DFT results

wurtzite GaN (P63mc), Li on Ga's site next to a vacancy of N, charge 0, spin 1/2, about Cs symmetry, nucleus: Ga with 4 N at 1.93 to 1.99 Å, 5.27 Å from the atom with the most spin, mean of 2 alike | HSE06 (remark: this charge is never the stable one; rough, as it's sensitive to the k-mesh; the isotropic part lacks core polarization) | isotropic ⁶⁹Ga hyperfine coupling a 24.9 MHz | axial ⁶⁹Ga hyperfine coupling b (A∥ = a + 2b) 1.82 MHz